Calculated properties

OH-terminated α-cristobalite SiO₂(101) with 4.9 OH nm⁻² as single silanols, reaction O-H* + O-SiH2(NEt2)* → (O)2SiH2* + HNEt2 (later ligand exchange; following O-H* + SiH2(NEt2)2 → O-SiH2(NEt2)* + HNEt2; the grafted Si is bonded to one O of the surface), 1.63 nm² surface cell; rev-vdW-DF2//r2SCAN+rVV10 (remark: not checked against measurements); reaction energy to the separated products 0.27 eV; reaction energy to the adsorbed products, before desorption 0.04 eV; desorption energy of the gaseous byproduct 0.24 eV
loss of one H atom from adsorbed SiHOCH(CH₃)₂ to the Si/Ti-terminated Ti₅Si₃(0001) surface, leaving SiOCH(CH₃)₂* and H*; optB88-vdW//rev-vdW-DF2 (remark: not checked against measurements; the program warned about an electronic state); surface reaction energy ΔE, each adsorbate in its own cell -0.56 eV
amorphous SiBCN containing 8 atomic percent hydrogen (modeled as Si₂₈B₂₄N₅₄C₈H₁₀), reaction B-N + HBr → B-Br + H-N of one molecule with one B-N bond, for one 1.45 Å bond chosen for a low-energy transition state, attacked B bonded to 3 N, leaving N bonded to 1 H and 2 B at 104° and 118° to that bond; rev-vdW-DF2 on r2SCAN+rVV10 geometries (remark: the same calculation in r2SCAN+rVV10 missed its lab check on reaction energies; the glass is a bond-switching model; this glass's gap and easiest reactions may be those of defects; the molecule splits at another bond first; the attacked bond doesn't fully break); reaction energy ΔE referenced to the isolated molecule and the bare glass, negative if favorable -1.52 eV
the reaction HCHO* → CH2* + O* on Ru(0001) precovered with 11.8 F per nm², 1.02 nm² cell; rev-vdW-DF2 (remark: not checked against measurements); surface reaction energy ΔE, each adsorbate in its own cell 0.62 eV